Computed values

r2SCAN predicts that NaLi₃Nb₄O₁₂ (space group C2) (remark: doubtful: the cell and its end members may not have kept one structure) has a ΔH_mix relative to LiNbO₃ (C2/c) and NaNbO₃ (C2/c) of -13.61 meV/atom.

PBEsol predicts that NaLiNb2O6 (space group C2/c) (remark: doubtful: the cell and its end members may not have kept one structure) has a ΔH_mix relative to LiNbO₃ (C2/c) and NaNbO₃ (C2/c) of -10.49 meV/atom.